{"compound": "IrGa3", "space_group": "P42/mnm", "method": "DFT-r2SCAN", "Bader partial charge averaged over Ir sites [e]": -1.30, "Bader partial charge averaged over Ga sites [e]": 0.43}